Calculated properties

mercury [I4/mmm] by r2SCAN -> electronic density of states near the Fermi level (within about 0.4 eV) 0.165 states/eV per atom
AlGa5N6 [P31m] by PBE -> calculated E_g^dir 2.086 eV
VCrSe2Te2 [P-6m2], under biaxial strain of +3% in the (0001) plane by PBE -> magnetic moment 0.49 Bohr magnetons per atom
Al5YN6 [P4/mmm] by HSE06@PBE -> calculated E_g^dir 1.842 eV
Mo2SSe3 [P-6m2] by PBE0 -> calculated E_gap 1.51 eV
Ni2CoMn [Pmmm], under biaxial strain of +1.5% in the (010) plane by PBE -> magnetic moment 0.00 Bohr magnetons per atom
ordered Ga0.5Al0.5Sb [R3m], -1.5% [0001] uniaxial strain by SevenNet-l3i5 (machine-learned potential) -> lowest Γ-point phonon frequency excluding acoustic modes (imaginary reported as negative) 41.65 cm⁻¹
PbGe3 [P-4m2], on the lattice of SnGe3 by r2SCAN+rVV10 -> compression modulus 69 GPa